With r²SCAN on HSE06 geometries, we obtain for a carbon-site vacancy (V$_\text{C}$) in 3C-silicon carbide (3C polytype, charge +1, spin 1/2, about Cs symmetry, nucleus: Si with 4 C at 1.88 to 1.89 Å, 3.03 Å from the atom with the most spin, mean of 4 alike) (remark: the isotropic part lacks core polarization) an isotropic ²⁹Si hyperfine coupling a of -11.4 MHz and an axial ²⁹Si hyperfine coupling b (A∥ = a + 2b) of -1.36 MHz.

Calculations on a ruthenium interstitial (Ru$_\text{i}$) in diamond cubic silicon (charge -1, spin 1/2, about D2d symmetry, nucleus: Si with 4 Si at 2.31 to 2.35 Å, 4.75 Å from the atom with the most spin, mean of 4 alike) with PBEsol on HSE06 geometries (remark: the isotropic part lacks core polarization) yield an isotropic ²⁹Si hyperfine coupling a of 3.68 MHz and an axial ²⁹Si hyperfine coupling b (A∥ = a + 2b) of -0.02 MHz.

With PBEsol on HSE06 geometries, we obtain for a gold interstitial (Au$_\text{i}$) in β-silicon nitride (space group P6$_3$/m, hexagonal) (charge -2, spin 1/2, about Cs symmetry, nucleus: Si with 4 N at 1.78 to 1.89 Å and 1 Si at 2.47 Å, with the most spin, mean of 2 alike) (remark: this charge is never the stable one; the isotropic part lacks core polarization) an isotropic ²⁹Si hyperfine coupling a of -212 MHz and an axial ²⁹Si hyperfine coupling b (A∥ = a + 2b) of -21.5 MHz.

Calculations on a boron–hydrogen defect pair (B$_\text{Si}$–H$_\text{i}$) in alpha-quartz silicon dioxide (space group P3$_2$21, trigonal) (charge -1, spin 1/2, about C1 symmetry, nucleus: Si with 4 O at 1.58 to 1.63 Å, 2.37 Å from the atom with the most spin) with HSE06 (remark: this charge is never the stable one; the isotropic part lacks core polarization) yield an isotropic ²⁹Si hyperfine coupling a of 6.42 MHz and an axial ²⁹Si hyperfine coupling b (A∥ = a + 2b) of -0.51 MHz.

Calculations on a phosphorus–hydrogen defect pair (P$_\text{Si}$–H$_\text{i}$) in sinoite (disilicon dinitride oxide) (charge -1, spin 1/2, about C1 symmetry, nucleus: Si with 1 O at 1.64 Å and 3 N at 1.70 to 1.72 Å, 2.73 Å from the atom with the most spin) with HSE06 (remark: this charge is never the stable one; the isotropic part lacks core polarization) yield an isotropic ²⁹Si hyperfine coupling a of -20.5 MHz and an axial ²⁹Si hyperfine coupling b (A∥ = a + 2b) of -1.76 MHz.

With DD-PBE0 on HSE06 geometries, we obtain for a fluorine interstitial (F$_\text{i}$) in zinc-blende SiGe (an ordered alloy, charge 0, spin 1/2, about Cs symmetry, nucleus: Si with 4 Ge at 2.36 to 2.40 Å, 2.36 Å from the atom with the most spin, mean of 3 alike) (remark: this charge is never the stable one; the isotropic part lacks core polarization) an isotropic ²⁹Si hyperfine coupling a of -76.9 MHz and an axial ²⁹Si hyperfine coupling b (A∥ = a + 2b) of -2.76 MHz.

With HSE06, we obtain for a silicon-on-hafnium antisite (Si$_\text{Hf}$) in hafnium orthosilicate (space group I4$_1$/amd, tetragonal) (charge +2, spin 1, about C1 symmetry, nucleus: Si with 4 O at 1.60 to 1.72 Å, 1.72 Å from the atom with the most spin) (remark: a lower, rearranged state exists; the isotropic part lacks core polarization) an isotropic ²⁹Si hyperfine coupling a of 14.8 MHz and an axial ²⁹Si hyperfine coupling b (A∥ = a + 2b) of -0.48 MHz.